Computed values

crystal & space group & theory & remark & excess enthalpy over a mechanical mixture of C2/m LiO and C2/m NaO [meV per atom] \\
\hline
Na3LiO4 & Cm & r²SCAN & doubtful: the cell and its end members may not have kept one structure & 44.58 \\